1. ZnPS3, neutral vacancy on the phosphorus sublattice in a sheet, 30-atom cell, chemical potentials of the pure elements: DFT (LDA) (remark: doubtful: it includes the strain energy of another functional's geometry) defect formation energy 2.33 eV
2. Y3Mn3S8 (R-3m), neutral S-on-Mn antisite (6-fold site), 28-atom cell, from the pure elements: SevenNet-l3i5 (machine-learned potential) (remark: not the ground state) defect formation energy 3.38 eV
3. Ga4Al3N7 (Cm), neutral Al-on-Ga antisite (site 4 of 4), 28-atom cell, from the pure elements: DFT (r2SCAN) defect formation energy -1.92 eV
4. triclinic Cd4Hg3SeTe6 (P1), neutral vacancy on the tellurium sublattice (site 3 of 6), 28-atom cell, chemical potentials of the pure elements: PET-MAD-S 1.6 (machine-learned potential) defect formation energy 1.95 eV
5. trigonal NaSr2Ta3O9 (P-3m1), neutral sodium-on-tantalum antisite (site 1 of 2), 45-atom cell, chemical potentials of the pure elements: MS0 (remark: doubtful: it includes the strain energy of another functional's geometry) defect formation energy -0.54 eV
6. rhombohedral Fe6CoNi (R-3m), neutral cobalt-on-iron antisite (next to 8 Fe), 32-atom cell, chemical potentials of the pure elements: SevenNet-l3i5 (machine-learned potential) defect formation energy -0.11 eV
7. tetragonal Ca2Pt4GaSi3 (P-4m2), neutral platinum-on-silicon antisite (5-fold site), 40-atom cell, chemical potentials of the pure elements: r²SCAN+SOC (remark: doubtful: it includes the strain energy of another functional's geometry) defect formation energy 1.28 eV
8. orthorhombic YIrSi (Pnma), neutral iridium-on-yttrium antisite, 24-atom cell, chemical potentials of the pure elements: r²SCAN+D3(BJ)+SOC (remark: doubtful: it includes the strain energy of another functional's geometry) defect formation energy 2.61 eV